{"compound": "orthorhombic Ca₂PN₃ (001) surface", "space_group": "Cmce", "system": "d_slab = 11.2 Å", "method": "HISS", "calculated smallest direct gap [eV]": 3.931}
{"compound": "tetragonal CsPb₂F₅ (cesium lead fluoride)", "space_group": "I4/mmm", "system": "(100) slab, d_slab = 9.4 Å", "method": "PBEsol", "remark": "doubtful: the cells may differ in a second way, such as a distortion that only some of them made, so their differences needn't come from the stated change", "calculated smallest direct gap [eV]": 4.243}
{"compound": "trigonal SnO₂ (tin oxide)", "space_group": "P3̄m1", "method": "r²SCAN+D3(BJ)", "calculated smallest direct gap [eV]": 2.587, "observed": "SnO2 (rutile, P42/mnm): band gap 3.54 eV (298 K, direct)"}
{"compound": "rhombohedral CuBiSeTe", "space_group": "R3̄m", "system": "two-dimensional crystal, thickness 1 layer", "method": "HSE06+D3", "calculated smallest direct gap [eV]": 0.997}